First-principles data

gamma′-Ni3Al (space group Pm-3m), uniaxial strain ε = -1.6% along [111] by PBEsol+DMFT => max. long-lived d moment (PM state) 0.145 Bohr magnetons, maximum equal-time d-shell moment 0.996 Bohr magnetons, m*/m_band 1.639
NbS2 (space group R3m) by r2SCAN+D3(BJ) => ΔEf -1.26 eV atom⁻¹; vs measured: NbS2 (phase not stated): formation enthalpy = -356 kJ/mol, or -1.23 eV/atom (298.15 K)
Mn2NiPdAl4 (space group Pmmm), (001) plane strained biaxially by +4.5%, remaining dimensions unchanged by MACE-MPA-0 (machine-learned potential) => strain energy Es 39.29 meV atom⁻¹, mean in-plane normal stress in the tension-positive convention 9.597 GPa
CaRhO6Br (space group P312), on the lattice of SrRhO6Br by EV93 => hole effective mass (harmonic mean over directions) 1.870 mₑ